With rev-vdW-DF2, we obtain for SiH3Cl adsorbed on Ni/Si-terminated NiSi(111) precovered with 7.8 Ni per nm² (1.16 nm² cell) (remark: an adsorbed state may be short-lived; it may split as it lands) a shortest adsorbate-to-substrate Si–Ni bond distance of 2.18 Å, a shortest adsorbate-to-substrate H–Ni bond distance of 1.57 Å, a shortest adsorbate-to-substrate Cl–Ni bond distance of 2.45 Å, a largest Si-H bond length inside the adsorbate of 1.78 Å and a Si–Cl bond length in the adsorbate of 2.19 Å.